DFT results

Within DD-r2SCAN, a defect pair of a Cd-on-Ga substitution and a Cd-on-Ga substitution in gallium phosphide (in its lowest form at each charge) (remark: the pair may not be bound; not checked against measurements) is found to have a (2−/1−) charge transition level above the VBM of 0.66 eV, a dε(-1/-2)/dP, referenced to the VBM of 6 meV/GPa and a rate of change with pressure of E<sub>C</sub> − E<sub>T</sub> for the (-1/-2) level of -23 meV/GPa.